{"formula": "ZrAsBr", "sg": "P3m1, #156", "xc": "PBE+D3(BJ)", "static dielectric constant": 23}
{"formula": "thenardite (Na2SO4)", "xc": "DFT (PBEsol)", "static dielectric constant": 6, "experiment": "static permittivity = 7.9 (298 K)"}
{"formula": "antifluorite Li2Se", "sg": "Fm-3m", "xc": "DFT (PBE)", "static dielectric constant": 8}
{"formula": "Y2ScIn3N6", "sg": "C2, #5", "xc": "DFT (PBEsol)", "static dielectric constant": 47}
{"formula": "Sc2InAlN4", "sg": "C2/m, #12", "xc": "DFT (PBE)", "static dielectric constant": 49}
{"formula": "ScInN2", "sg": "P3m1, #156", "xc": "DFT (PBEsol)", "remark": "doubtful", "static dielectric constant": 15}
{"formula": "RbAlGeO4", "sg": "P63", "xc": "DFT (PBE)", "static dielectric constant": 7}
{"formula": "ScBiAlGaO6", "sg": "R3, #146", "xc": "DFT (PBEsol)", "static dielectric constant": 27}
{"formula": "Ac4O4BrCl3", "sg": "I4mm, #107", "xc": "DFT (PBEsol)", "static dielectric constant": 14}
{"formula": "CsRbHfF6", "sg": "P3m1, #156", "xc": "DFT (PBE)", "static dielectric constant": 11}
{"formula": "Lu4S5O", "sg": "C2, #5", "xc": "DFT (r2SCAN)", "static dielectric constant": 18}
{"formula": "Sc3AlN4", "sg": "P-43m, #215", "xc": "DFT (PBE)", "static dielectric constant": 12}
{"formula": "Cd4S2TeSe", "sg": "I-42m", "xc": "DFT (PBEsol)", "remark": "doubtful", "static dielectric constant": 12}
{"formula": "SnGe3O8", "sg": "C2, #5", "xc": "DFT (r2SCAN)", "static dielectric constant": 6}
{"formula": "GaIn2B5N8", "sg": "Pm, #6", "xc": "DFT (r2SCAN)", "remark": "doubtful", "static dielectric constant": 13}
{"formula": "CaY2Te2Se2", "sg": "P2/m, #10", "xc": "DFT (PBEsol)", "remark": "doubtful", "static dielectric constant": 16}